Simulation summary

RuCoGa2 (Fm-3m), (110) surface, 4.1 Å film; HSE06; net magnetization 0.53 μB/atom
PtY₂Si₃ (Fmmm, #69), neutral vacant platinum site (Va(Pt)), supercell size: 24 atoms; r2SCAN; density of electronic states g(E) within roughly 0.4 eV on either side of the Fermi level 0.347 states/eV per atom